First-principles data

β-zirconium nitride iodide | r2SCAN+rVV10 | theoretical direct band gap with SOC: 1.76 eV